Computed values

Fe-Co-Al compound Fe2Co2Al7 (space group No. 12), (0 1 0) surface, thickness t = 11.1 Å by HSE03 (remark: doubtful: the k-mesh, or the interpolation on it, may be too coarse) → work function Φ 4.01 eV
Mg-Zr-Ti compound Mg2Zr2Ti (space group No. 139), (1 1 0) surface, thickness t = 4.3 Å by PBEsol → work function Φ 3.65 eV
Mn2FeGe (manganese iron germanide), (110) slab, ≈8 Å thick, Mn → Re substitution at the outermost Mn sites by PBEsol (remark: doubtful) → work function Φ 4.70 eV
Sr-Rh-Zn compound SrRh2Zn2 (space group No. 139), (1 0 0) surface, thickness t = 4.3 Å by r²SCAN → work function Φ 3.34 eV
FeCo6Ni2, (001) film, about 10 Å thick (on the ordered crystal's own axes), with Pd for the outermost Co by LDA → work function Φ 5.11 eV
VTeSe4 (space group C2/m), sheet, 4 layers by rVV10 → work function Φ 5.53 eV
Zr-Au-In compound Zr3Au2In (space group No. 123), (1 0 1) surface, thickness t = 12.0 Å by r2SCAN+SOC → work function Φ 3.90 eV
ThNiSi (space group I41md), (110) surface, 7.1 Å film by r2SCAN+rVV10 → work function Φ 3.63 eV
Zr-Au-Ga compound ZrAuGa (space group No. 62), (0 0 1) surface, thickness t = 11.8 Å by HSE06 → work function Φ 4.05 eV
1T-hafnium ditelluride (space group No. 164), 2D sheet, 1L by r2SCAN+D3(BJ) → work function Φ 4.77 eV
Sc2Mn2Ga2C (scandium manganese gallium carbide) (space group No. 12), (1 0 0) surface, thickness t = 4.3 Å by PBEsol → work function Φ 3.90 eV
SrMgPd, (100) film, about 8 Å thick, with Ni for the outermost Pd by HISS → work function Φ 3.50 eV
ordered Sn0.4Si0.2Ge0.4 (space group No. 12), (1 0 0) surface, thickness t = 9.4 Å by PBEsol → work function Φ 4.24 eV
PdSbF6 (space group Fm-3m), (001) surface, 4.2 Å film by PBEsol → work function Φ 6.74 eV
HfNi2B2 (hafnium nickel boride) (space group No. 139), (1 0 0) surface, thickness t = 10.2 Å by HSEsol → work function Φ 4.41 eV
Ta2Co3Sn (space group P63/mmc), (10-10) surface, 8.6 Å film by PBEsol → work function Φ 4.53 eV
Y-Ni-In compound YNiIn2 (space group No. 63), (0 0 1) surface, thickness t = 10.9 Å by r²SCAN → work function Φ 4.16 eV
Ru3Rh3Co (space group R3m), (11-20) surface, 6.6 Å film by r²SCAN → work function Φ 4.39 eV
Rh-Sn compound RhSn4 (space group No. 142), (0 0 1) surface, thickness t = 17.4 Å by HSE06 (remark: doubtful) → work function Φ 4.43 eV
La2PdCuGe2 (lanthanum palladium copper germanide) (space group No. 187), (11-20) surface, thickness t = 8.6 Å by optB88-vdW → work function Φ 3.62 eV
LaNbPO (space group P4/nmm), (100) surface, 6.0 Å film by MS0 → work function Φ 3.21 eV
Ru-Ir compound RuIr4 (space group No. 87), (1 1 0) surface, thickness t = 12.8 Å by SCAN+rVV10 → work function Φ 5.18 eV
YCo2Ge2 (space group I4/mmm), (100) surface, 5.8 Å film by r²SCAN → work function Φ 4.17 eV
ordered MoSe1.5Te0.5 (space group No. 6), 2D sheet, 2 layers thick by rVV10 (remark: doubtful) → work function Φ 5.30 eV
La2Sb (lanthanum antimonide) (space group No. 62), (1 1 0) surface, thickness t = 8.1 Å by PBEsol → work function Φ 2.89 eV
Ti-Rh-Al compound TiRh4Al5 (space group No. 123), (1 1 0) surface, thickness t = 4.2 Å by HISS → work function Φ 4.59 eV
Ru-Co-Al compound Ru2CoAl3 (space group No. 129), (1 0 0) surface, thickness t = 10.4 Å by PBEsol → work function Φ 4.82 eV
Cu-In compound CuIn4 (space group No. 125), (0 0 1) surface, thickness t = 17.3 Å by PBEsol → work function Φ 3.93 eV
Sc-Pt-In compound ScPtIn2 (space group No. 139), (1 0 0) surface, thickness t = 6.7 Å by r²SCAN → work function Φ 4.13 eV
MgY2Cu2 (space group P4/mbm), (100) surface, 7.6 Å film by HISS+SOC → work function Φ 3.32 eV
Y-Rh-Sn compound Y2RhSn (space group No. 11), (0 1 0) surface, thickness t = 5.8 Å by TM → work function Φ 3.36 eV
IrSnSe (iridium tin selenide) (space group No. 14), (0 1 0) surface, thickness t = 9.5 Å by PBEsol → work function Φ 4.53 eV